First-principles data

Formula  Space group  System  experimental value  Theory  Magnetization M [μ_B/atom]
LaMnZn2  P4/mmm  -1% uniaxial strain along [100]  -  PBEsol  0.8
KRb3Ni2O4  Amm2  +1.2% biaxial strain in the (001) plane  -  WC  0.4
WMoCo6  P-6m2  +1.6% biaxial strain in the (11-20) plane, other dimensions held  -  PBE  0.2
Sr2TiCrO6  P4/mmm  -2.25% biaxial strain in the (001) plane  -  PBE  0.2
HfZrMo2O8  C222  -  -  r2SCAN  0.3
SmAsO4  I41/a  -3.6% uniaxial strain along [100], other dimensions held  -  PBEsol  0.8
calcite-type FeCO3  -  +1.6% biaxial strain in the (0001) plane  -  PBE  0.8
MgCoO2  Pmn21  +2% biaxial strain in the (010) plane, other dimensions held  -  PBE+U  0.8
Cr2MnSb3  P-3m1  -1% biaxial strain in the (0001) plane  -  r2SCAN  1.6
Na2FeCdAs2  P-4m2  spins ferromagnetic  -  PBE  0.6
RhRuZn2  Fm-3m  -  -  WC  0.2
Fe4N  Pm-3m  -  saturation moment per atom = 1.8 μB (γ', 0 K)  r2SCAN+rVV10  2.1
Li2Co5Si4O14  P-1  -  -  PBE+U  0.1
FePtPdNi  Pmmm  -  -  PBEsol  1.2
TiVO4  I-4m2  -1% biaxial strain in the (110) plane  -  PBEsol+U  0.2
Mn2NiSi  F-43m  on the lattice of Mn2RuSi  -  PBEsol  0.9